DFT results

Compound, Symmetry, Case, Theory, Remark, ²⁹Si isotropic hf coupling (A_xx + A_yy + A_zz)/3 [MHz], Anisotropic part b of the silicon-29 hyperfine interaction (where A∥ = a + 2b) [MHz]
β-trisilicon tetranitride, -, "substitutional arsenic impurity at the silicon site, charge 0, spin 1/2, about Cs symmetry, nucleus: Si with 4 N at 1.73 Å, 3.13 Å from the atom with the most spin", r2SCAN on HSE06 geometries, this charge is never the stable one; the isotropic part lacks core polarization, -18.3, -1.52
elemental silicon-I, -, "nitrogen at an interstitial site complexed with oxygen at an interstitial site, charge 0, spin 1/2, about Cs symmetry, nucleus: Si with 1 O at 1.64 Å, 1 N at 1.74 Å and 2 Si at 2.32 to 2.33 Å, 2.94 Å from the atom with the most spin", hybrid DFT (HSE06), this charge is never the stable one; the isotropic part lacks core polarization, -30.9, -2.07
zinc-blende carborundum, -, "substitutional oxygen impurity at the carbon site complexed with a silicon-site vacancy, 3C polytype, charge 0, spin 1, about C3v symmetry, nucleus: Si with 4 C at 1.88 to 1.89 Å, 4.65 Å from the atom with the most spin, mean of 3 alike", hybrid DFT (HSE06), the isotropic part lacks core polarization, -1.35, -0.34
alpha-quartz silicon(IV) oxide, -, "substitutional nitrogen impurity at the oxygen site complexed with a substitutional nitrogen impurity at the oxygen site, charge -1, spin 1/2, about C1 symmetry, nucleus: Si with 2 N at 1.64 to 1.67 Å and 2 O at 1.65 Å, 1.67 Å from the atom with the most spin", r2SCAN on HSE06 geometries, "HSE06, which gave the structure, may spread the hole too far; the isotropic part lacks core polarization", 43.7, 1.08
Si2N2O, Cmc21, "B on Si's site next to a vacancy of N, charge -1, spin 1/2, about C1 symmetry, nucleus: Si with 1 O at 1.65 Å, 2 N at 1.74 to 1.77 Å and 1 Si at 2.48 Å, 3.43 Å from the atom with the most spin", DD-PBE0 on HSE06 geometries, this charge is never the stable one; the isotropic part lacks core polarization, -480, -20.2